Computed values

* Sn2SrAs2 (R-3m), (11-20) facet, thickness t = 6.3 Å: r²SCAN mean NN distance 2.733 Å, film thickness measured between the outermost atomic centers 4.227 Å, closest atom–atom distance 2.642 Å
* CdZn3O4 (I-42m), (100) surface, 7.0 Å film: r²SCAN mean NN distance 1.898 Å, film thickness measured between the outermost atomic centers 6.794 Å, closest atom–atom distance 1.793 Å
* CsBrF6 (R-3m), (11-20) facet, thickness t = 11.5 Å: r²SCAN mean NN distance 2.041 Å, film thickness measured between the outermost atomic centers 11.43 Å, closest atom–atom distance 1.866 Å
* Y4CoAg (C2/c), (110) surface, 13.5 Å film: GGA-PBEsol mean NN distance 2.776 Å, film thickness measured between the outermost atomic centers 11.61 Å, closest atom–atom distance 2.619 Å
* AuIn2 (Fm-3m), (311) surface, 9.9 Å film: r²SCAN mean NN distance 2.794 Å, film thickness measured between the outermost atomic centers 9.006 Å, closest atom–atom distance 2.728 Å
* InMg2N, (11-20) slab, roughly 8 angstroms thick, using the ordered phase's crystallographic axes, outermost indium atoms replaced by aluminum: GGA-PBEsol mean NN distance 2.237 Å, thickness excluding van der Waals radii 6.270 Å, first-neighbor distance from a substitutional site to the film's host atoms 2.779 Å
* In4Ni2MgCa (Amm2), (010) facet, thickness t = 10.5 Å: r²SCAN mean NN distance 2.655 Å, film thickness measured between the outermost atomic centers 8.690 Å, closest atom–atom distance 2.564 Å
* Cu2GeO3 (Cc), (010) facet, thickness t = 5.3 Å: HSE mean NN distance 1.750 Å, film thickness measured between the outermost atomic centers 4.547 Å, closest atom–atom distance 1.683 Å
* Ca2BiAs (P4/mmm), (110) surface, 10.0 Å film: r²SCAN mean NN distance 3.152 Å, film thickness measured between the outermost atomic centers 8.108 Å, closest atom–atom distance 3.041 Å
* RhNbZr2 (P4/mmm), (110) facet, thickness t = 7.0 Å: r²SCAN mean NN distance 2.800 Å, film thickness measured between the outermost atomic centers 4.676 Å, closest atom–atom distance 2.675 Å
* Ni2FeMn (Pmmm), (110) facet, thickness t = 8.1 Å: GGA-PBEsol (remark: not the ground state) mean NN distance 2.413 Å, film thickness measured between the outermost atomic centers 6.568 Å, closest atom–atom distance 2.388 Å
* CuNi3 (C2/m), (010) facet, thickness t = 4.9 Å: GGA-PBEsol mean NN distance 2.381 Å, film thickness measured between the outermost atomic centers 3.698 Å, closest atom–atom distance 2.362 Å
* Pt2ZrS2Se4 (Cm), two-dimensional (2D) nanosheet, number of layers: 4: HSE06+D3 mean NN distance 2.468 Å, thickness excluding van der Waals radii 21.03 Å, avg. interlayer spacing 5.941 Å
* NiTa (P4/nmm), (001) facet, thickness t = 11.5 Å: r²SCAN mean NN distance 2.533 Å, film thickness measured between the outermost atomic centers 9.523 Å, closest atom–atom distance 2.510 Å
* Al2Zn2Pd3 (R-3m), (0001) facet, thickness t = 13.6 Å: r²SCAN mean NN distance 2.528 Å, film thickness measured between the outermost atomic centers 11.91 Å, closest atom–atom distance 2.483 Å
* ordered Ta0.5Nb1.5C (Pmn21), (100) facet, thickness t = 6.1 Å: r²SCAN mean NN distance 2.107 Å, film thickness measured between the outermost atomic centers 4.655 Å, closest atom–atom distance 2.051 Å
* VCo2Ga3 (P4/mmm), (110) surface, 3.9 Å film: GGA-PBEsol mean NN distance 2.440 Å, film thickness measured between the outermost atomic centers 2.286 Å, closest atom–atom distance 2.430 Å
* Pt2YMgSi2 (P-3m1), (11-20) facet, thickness t = 6.3 Å: r²SCAN mean NN distance 2.559 Å, film thickness measured between the outermost atomic centers 4.646 Å, closest atom–atom distance 2.399 Å
* ordered GaSe0.5S0.5 (Cm), two-dimensional (2D) nanosheet, number of layers: 2: r²SCAN+D3(BJ) mean NN distance 2.370 Å, thickness excluding van der Waals radii 12.76 Å, avg. interlayer spacing 7.937 Å
* SnZnCa (F-43m), (110) facet, thickness t = 11.7 Å: r²SCAN mean NN distance 2.810 Å, film thickness measured between the outermost atomic centers 10.93 Å, closest atom–atom distance 2.568 Å
* Al3Pt2Rh, (110) slab, about 8 Å thick, with copper in place of the outermost aluminum: GGA-PBEsol mean NN distance 2.536 Å, thickness excluding van der Waals radii 6.091 Å, first-neighbor distance from a substitutional site to the film's host atoms 2.600 Å
* ordered ReS1.5Se0.5 (P-1), two-dimensional (2D) nanosheet, 1L: rev-vdW-DF2 mean NN distance 2.390 Å, thickness excluding van der Waals radii 3.546 Å, lattice constant a 6.444 Å, b lattice parameter 6.586 Å
* KTlCdSnTe4 (I222), (010) surface, 8.4 Å film: HSE mean NN distance 2.954 Å, film thickness measured between the outermost atomic centers 7.456 Å, closest atom–atom distance 2.741 Å
* SrTeO4 (C2/c), (001) facet, thickness t = 8.2 Å: GGA-PBEsol mean NN distance 1.978 Å, film thickness measured between the outermost atomic centers 6.728 Å, closest atom–atom distance 1.849 Å